Calculations on trigonal GaAlN2 [P3m1, #156] (ε_biax = -0.5% in the (0001) plane) with BLYP yield an energy relative to the unstrained cell of 0.810 meV/atom and a mean in-plane stress, positive in tension of -2.129 GPa. Calculations on zinc-blende cadmium sulfide [F-43m, #216] ([001] axis strained uniaxially by -2%) with r²SCAN yield an energy relative to the unstrained cell of 0.852 meV/atom and a uniaxial stress, positive in tension of -0.486 GPa. Calculations on tetragonal HfZr3O8 [P-42m, #111] (ε_biax = -1% in the (001) plane) with LDA yield an energy relative to the unstrained cell of 3.991 meV/atom and a mean in-plane stress, positive in tension of -6.027 GPa. Calculations on Hf4ZrC2N3 [Imm2] (+3% biaxial strain in the (001) plane, other dimensions held) with PET-OMat-S (machine-learned potential) yield an energy relative to the unstrained cell of 37.41 meV/atom and a mean in-plane stress, positive in tension of 15.64 GPa. Calculations on tetragonal NbP (niobium phosphide) [I4_1md, #109] (+1.5% equibiaxial strain in (100), other strain components zero) with PBEsol yield an energy relative to the unstrained cell of 9.068 meV/atom and a mean in-plane stress, positive in tension of 6.322 GPa. With GFN1-xTB (tight binding), we obtain for orthorhombic CoNiSi2 [Pmn2_1, #31] (+2% equibiaxial strain in (001), other strain components zero) an energy relative to the unstrained cell of 10.50 meV/atom and a mean in-plane stress, positive in tension of 5.682 GPa. With PBEsol, we obtain for monoclinic W3MoO12 [Cm, #8] ([100] axis strained uniaxially by +1.2%) an energy relative to the unstrained cell of 0.943 meV/atom and a uniaxial stress, positive in tension of 1.823 GPa. With PET-OMat-S (machine-learned potential), we obtain for tetragonal MnFePtCo [P4mm, #99] (ε_biax = +2.4% in the (100) plane) an energy relative to the unstrained cell of 10.81 meV/atom and a mean in-plane stress, positive in tension of 5.619 GPa. With PET-OMat-S (machine-learned potential), we obtain for ZnCd2Hg3S3Te3 [Cm] (-1% biaxial strain in the (001) plane) an energy relative to the unstrained cell of 1.491 meV/atom and a mean in-plane stress, positive in tension of -0.801 GPa. Calculations on a two-dimensional crystal of TaSe2 (tantalum diselenide) (isotropic in-plane strain of +2.4%) with PET-OMAD-S (machine-learned potential) yield an energy relative to the unstrained cell of 13.20 meV/atom and a mean in-plane stress, positive in tension of 2.527 N/m. With GFN1-xTB (tight binding), we obtain for zinc-blende aluminum arsenide [F-43m, #216] ([001] axis strained uniaxially by -2.4%) an energy relative to the unstrained cell of 1.712 meV/atom and a uniaxial stress, positive in tension of -1.001 GPa. Calculations on 14H-silicon carbide ([1-100] axis strained uniaxially by +1.6%) with PET-OMat-S (machine-learned potential) yield an energy relative to the unstrained cell of 3.692 meV/atom and a uniaxial stress, positive in tension of 7.054 GPa. With SevenNet-l3i5 (machine-learned potential), we obtain for ScInSi2O7 [C2] (-2% biaxial strain in the (010) plane) an energy relative to the unstrained cell of 7.233 meV/atom and a mean in-plane stress, positive in tension of -4.787 GPa. Calculations on orthorhombic Ta2VC3 [Immm, #71] (ε_biax = +2.4% in the (100) plane) with PET-MAD-S 1.6 (machine-learned potential) yield an energy relative to the unstrained cell of 18.26 meV/atom and a mean in-plane stress, positive in tension of 11.30 GPa. Calculations on monoclinic SnGe8Si [Cm, #8] (+3% equibiaxial strain in (001), other strain components zero) with SevenNet-0 (machine-learned potential) yield an energy relative to the unstrained cell of 12.60 meV/atom and a mean in-plane stress, positive in tension of 2.608 GPa. With PBEsol, we obtain for W2MoO9 [P-3m1] (+3% uniaxial strain along [0001]) an energy relative to the unstrained cell of 7.005 meV/atom and a uniaxial stress, positive in tension of 5.767 GPa. Calculations on orthorhombic Y3In4AlN8 [C222, #21] ([100] axis strained uniaxially by +4.5%) with PBEsol yield an energy relative to the unstrained cell of 16.48 meV/atom and a uniaxial stress, positive in tension of 8.831 GPa. With PBEsol, we obtain for coesite (SiO2) [C2/c] (-1.5% biaxial strain in the (001) plane) an energy relative to the unstrained cell of 3.196 meV/atom and a mean in-plane stress, positive in tension of -3.006 GPa. Calculations on β-GaAlO3 [C2/m, #12] (uniaxial [010] strain of +3%, laterally clamped) with PBE yield an energy relative to the unstrained cell of 9.335 meV/atom and a uniaxial stress, positive in tension of 9.705 GPa. Calculations on orthorhombic Co3NiSi8 [Pmmm, #47] ([001] axis strained uniaxially by +2%) with GFN1-xTB (tight binding) yield an energy relative to the unstrained cell of 1.732 meV/atom and a uniaxial stress, positive in tension of 2.161 GPa. Calculations on Mo5Ag2 [Fmmm] (-2.25% biaxial strain in the (001) plane, other dimensions held) with PET-OMat-S (machine-learned potential) yield an energy relative to the unstrained cell of 25.40 meV/atom and a mean in-plane stress, positive in tension of -11.83 GPa. With PET-MAD-S 1.6 (machine-learned potential), we obtain for monoclinic Sn5GeSi10 [P2, #3] (ε_biax = +2% in the (100) plane) an energy relative to the unstrained cell of 6.368 meV/atom and a mean in-plane stress, positive in tension of 2.021 GPa. With rev-vdW-DF2, we obtain for SnMoS2Se2 [P-6m2] (+3% biaxial strain in the (0001) plane) an energy relative to the unstrained cell of 21.84 meV/atom and a mean in-plane stress, positive in tension of 5.295 GPa. Calculations on hexagonal ScTaN2 [P6_3/mmc, #194] (+3% shear, axes [0001] and [1-100]) with PET-OMat-S (machine-learned potential) yield an energy relative to the unstrained cell of 5.906 meV/atom and a shear stress of 5.716 GPa. With PBEsol, we obtain for rhombohedral Sc4AlN5 [R-3m, #166] ([0001] axis strained uniaxially by -1.2%) an energy relative to the unstrained cell of 2.124 meV/atom and a uniaxial stress, positive in tension of -5.132 GPa. With r²SCAN, we obtain for a two-dimensional crystal of HfSeTe (isotropic in-plane strain of +1.2%) an energy relative to the unstrained cell of 2.489 meV/atom and a mean in-plane stress, positive in tension of 0.927 N/m. Calculations on tetragonal BaLiAgGeSe4 [I-4, #82] ([001] axis strained uniaxially by +2%) with PET-MAD-S 1.6+D3(BJ) (machine-learned potential) yield an energy relative to the unstrained cell of 1.004 meV/atom and a uniaxial stress, positive in tension of 0.600 GPa. With r²SCAN, we obtain for tetragonal Li6O2ClBr [P4/mmm, #123] (ε_biax = +1% in the (001) plane) an energy relative to the unstrained cell of 0.786 meV/atom and a mean in-plane stress, positive in tension of 1.041 GPa. With Tersoff (force field), we obtain for rhombohedral Ge5Si9 [R3m, #160] (+3% equibiaxial strain in (10-10), other strain components zero) an energy relative to the unstrained cell of 24.05 meV/atom and a mean in-plane stress, positive in tension of 5.757 GPa. Calculations on monoclinic Sc2GaAl3N6 [Cm, #8] ([001] axis strained uniaxially by +2%) with SevenNet-l3i5 (machine-learned potential) yield an energy relative to the unstrained cell of 2.810 meV/atom and a uniaxial stress, positive in tension of 3.740 GPa. With SCAN, we obtain for rhombohedral potassium niobate (ε_biax = -1% in the (0001) plane) an energy relative to the unstrained cell of 2.635 meV/atom and a mean in-plane stress, positive in tension of -3.032 GPa. Calculations on rhombohedral HgZnTe2 [R3m, #160] (+1.5% shear, axes [1-100] and [0001]) with r²SCAN yield an energy relative to the unstrained cell of 0.367 meV/atom and a shear stress of 0.240 GPa.